Calculated properties

Crystal & Symmetry & Functional & Ni–neighbour distance averaged over the 11 closest atoms [Å] \\
\hline
Fe$_4$Co$_3$NiPt$_4$ & Imm2, No. 44 & r²SCAN & 2.609 \\